r²SCAN gives HfGaAl in No. 74 an elastic modulus c$_{44}$ of 91.1 GPa, an elastic modulus c$_{55}$ of 88.8 GPa and an elastic modulus c$_{66}$ of 104 GPa.

r²SCAN+rVV10 gives RaThSb2 in R-3m an atomic volume of 39.0 Å^3/atom.

r²SCAN predicts that Hf$_{4}$Co$_{4}$Ge$_{7}$ in No. 139 has a per-atom electron population of the occupied Ge(4p) states of 2.9 and a centre of gravity of the occupied Ge 4p states with respect to the Fermi energy of -4.12 eV.

r²SCAN predicts that Ni$_{9}$RuGa$_{2}$ in No. 123 has a formation energy of -0.15 eV/atom.

r²SCAN gives Li$_{2}$PdPtH$_{6}$ in No. 148 a Drude plasma frequency of 5.30 eV, an RMS Fermi velocity of 9.34 ×10⁵ m/s, a ρ$_{0}$ × λ of 16.4 ×10⁻¹⁶ Ω m², a smallest intraband plasma frequency of 5.29 eV, a largest intraband plasma frequency of 5.31 eV and a best-axis ρλ of 16.4 ×10⁻¹⁶ Ω m².

r²SCAN gives Sr$_{2}$PdPt$_{3}$Ge$_{4}$ in No. 115 a Pd NQCC (absolute value) of 102 MHz and a highest Pd NQR frequency of 30.7 MHz.

r²SCAN predicts that Cu$_{2}$AgZn$_{6}$ in No. 12 has a bulk modulus of 112 GPa.

r²SCAN predicts that La$_{2}$YZn$_{2}$Ga$_{2}$ in No. 166 has a per-atom electron population of the occupied Zn(3d) states of 9.9, a centre of gravity of the occupied Zn 3d states with respect to the Fermi energy of -7.61 eV, a per-atom electron population of the occupied Ga(4s) states of 1.2, a centre of gravity of the occupied Ga 4s states with respect to the Fermi energy of -6.74 eV, a per-atom electron population of the occupied Ga(4p) states of 2.8 and a centre of gravity of the occupied Ga 4p states with respect to the Fermi energy of -2.30 eV.

r²SCAN predicts that Ca$_{5}$Bi$_{3}$O$_{12}$ in No. 189 has a mean Ca Bader volume of 11.9 Å^3, a mean Bi Bader volume of 13.7 Å^3 and a mean O Bader volume of 14.6 Å^3.

r²SCAN shifted to the HSE06 gap+SOC gives Cs2KNpO5 in Immm a calculated excess of the optical onset over the energy gap of 0.19 eV, a direct-transition absorption onset at α = 10 × 10⁴ cm⁻¹ of 4.08 eV, a direct absorption coefficient at 589 nm of 0.00 per μm and an ideal solar cell efficiency for a 0.5 μm thick absorber with direct absorption only of 5.8 %.

HSE gives TiAuAl in No. 216 a calculated min. direct gap of 1.24 eV, a calculated band gap including spin-orbit coupling of 1.03 eV and a calculated direct band gap with SOC of 1.04 eV.

r²SCAN gives SrLa$_{2}$SnO$_{6}$ in No. 148 a formation energy of -3.01 eV/atom.